Hf3Co4Ni2Si6 [Fmmm]; GGA-PBE (remark: doubtful: it includes the strain energy of another functional's geometry); total energy with respect to the F222-ordered phase: -9.003 meV atom⁻¹